Simulation summary

r2SCAN predicts that CeHIrSi (No. 129) has a heat of formation of -0.97 eV per atom.